First-principles data

WC predicts that ε-FeSi-type nickel monosilicide has a density of states N(E) averaged over approximately E_F ± 0.4 eV of 0.350 states/eV per atom.
r2SCAN predicts that the point defect Al_Ge in YMnGeO5 (space group P-1) (1 in 4) has a net μ_spin per cell of 1 μ_B and a largest atomic spin magnetic moment of 3.340 μ_B.